Formula & Symmetry & System & Theory & Remark & Result \\
\hline
Ag2InAlTe4 & P2221 & (101) surface & r²SCAN & - & surface energy 0.31 J/m² \\
SZn & P6₃/mmc & wavelength: 193 & HSE & - & refractive index at 193 nm on HSE06's bands 3.23; birefringence at 193 nm on HSE06's bands 0.827 \\
Nb₃O₁₆Ti₃W₂ & C2 & - & r²SCAN+rVV10 & - & density 6.52 g/cm³; energy above competing phases 82 meV/atom; cohesive energy 6.84 eV/atom; states at Fermi level 0.20 per eV per atom \\
KNa11Al4F24 & R3 & - & r²SCAN & without LO-TO splitting & highest zone-center phonon 631 cm⁻¹ \\
CaO₅V₂ & Pmmn & temperature: 300 & Boltzmann equation in r²SCAN+U & without scattering by spins & mean lattice thermal conductivity at 300 K by the Boltzmann equation in r2SCAN+U 6.33 W/(m K); lattice thermal conductivity in r2SCAN+U at 300 K in the worst direction 4.27 W/(m K); ratio of the lattice thermal conductivity in r2SCAN+U at 300 K in the best direction to that in the worst 1.9 \\
BaInP & Pnma & - & r²SCAN & - & shear modulus 20 GPa; Young's modulus 49 GPa \\
SrZr2N3 & P-3m1 & - & r²SCAN+rVV10 & - & density 6.38 g/cm³; energy above competing phases -10 meV/atom; cohesive energy 6.50 eV/atom; states at Fermi level 0.22 per eV per atom \\
Cl₂Hg & Pnnm & (001) surface & r²SCAN & - & surface energy 0.08 J/m² \\